* gaseous Mo(PF3)3⁻, doublet, anion of: tris(trifluorophosphine)molybdenum: ωB97X-D3(BJ) Mo-P distance (center to ligand) 2.179 Å, smallest P-Mo-P angle 85 degrees, largest P-Mo-P angle 92 degrees
* gaseous Mo(PF3)6: PBE0-D3(BJ) Mo-P distance (centre to ligand) 2.347 Å, intrinsic atomic orbital charge on the central Mo -0.68 e, Bader charge on the central Mo 0.59 e